HSE06-D3(BJ)//r2SCAN+rVV10 predicts that tricarbonyl(cycloheptatriene)molybdenum adsorbed on amorphous HfO2 with 6.7 OH per nm² (1.19 nm² cell) (remark: not checked against measurements; one patch of a glass that a learned potential made) has a molecular adsorption energy (negative if bound) of -1.40 eV. optB88-vdW//r2SCAN+rVV10 predicts that the reaction C2H5S* → C2H5* + S* at a full inhibitor layer of diethyl sulfide (bound by Et2S → C2H5S* + C2H5*; 2.2 per nm²) on bare (100) face of TiN (1.78 nm² supercell) (remark: r2SCAN+rVV10 missed its lab check on layers' densities and losses; the products may lie far above their lowest places; the reference surface relaxed to a lower form) has a reaction energy (to the adsorbed products) of 0.66 eV. rev-vdW-DF2//r2SCAN+rVV10 predicts that the reaction [C4H9S]* + AlCl3 → Cl* + [C4H9S]AlCl2* at a full inhibitor layer of butanethiol (bound by BuSH → C4H9S* + ½ H2; 6.1 per nm²) on bare tungsten(110) (1.48 nm² supercell) (remark: not checked against measurements; from a constrained structure, not a true saddle; the top may be a constrained point on the way into the layer) has a transition-state energy (relative to the separated reactants) of 2.59 eV. transition-state theory on rev-vdW-DF2//r2SCAN+rVV10 predicts that the reaction [C8H17O3P]H* + MoO2Cl2 → [C8H17O3P]MoO2Cl* + HCl at a full inhibitor layer of octylphosphonic acid (bound by OctPO3H2 + OH* → PC8H18O3* + H2O; 4.1 per nm²) on amorphous SiO2 with 4.1 OH per nm² (1.45 nm² cell, gas at 10 Pa) (remark: not checked against measurements; an unconfirmed saddle; one patch of a glass that a learned potential made; the slab has a lower form; with estimated vibrations) has a Arrhenius activation energy of the reaction from the adsorbed state (400 °C) of 0.91 eV, a log10 of the rate constant of the reaction from the adsorbed state in s⁻¹ (400 °C) of 4.7 and a log10 of the reaction probability per collision (400 °C) of -9.6.